First-principles data

Q: What does r2SCANh give for Ag7Ga7HgMnO8S8 in P1, triclinic?
A: The formation enthalpy is -1.0 eV/atom.